{"compound": "α-Al2O3", "system": "Pd at an interstitial site (Pd(i))", "method": "HSE06", "remark": "a further charge may be stable; a lower state may be missing; this method missed its lab check", "lowest stable net charge [e]": -2}